Calculations on a surface Co atom (bonded to 9 Co, and to Cl and Ti of the adsorbate; 0.2 Å above the adsorbate-free surface's top heavy atom) beside the adsorbed product of the step TiCl4 → TiCl3* + Cl* on adsorbate-free Co (0001) facet (adsorbate coverage of 1.19 per nm²) with PBEsol ΔSCF on r2SCAN+rVV10 geometries (remark: its lab check passed, but had no case like this; the product may have lower forms; about the mean of a spin-split line) yield a ΔBE(Co 2p3/2) vs. the substrate peak of -0.19 eV.